First-principles data

crystal; symmetry; system; theory; remark; result
low quartz (silicon dioxide); -; substitutional niobium on the silicon site; HSE; "a further charge may be stable; this method missed its lab check"; highest thermodynamically stable charge state 1 e
monoclinic hafnia; P21/c; magnesium interstitial; DD-RSH-CAM; "the carriers may be the host's own; a lower state may be missing; a further charge may be stable; this method missed its lab check"; "highest thermodynamically stable charge state 2 e; lowest stable net charge 0.00 e"
ZnInGaO4; R3m; Sn on Ga's site; DD-RSH-CAM; "a further charge may be stable; this method missed its lab check"; "highest thermodynamically stable charge state 1 e; lowest stable net charge 0.00 e"
diamond (carbon); -; antimony substitutional; HSE; "a further charge may be stable; this method missed its lab check"; "highest thermodynamically stable charge state 1 e; lowest stable net charge 0.00 e"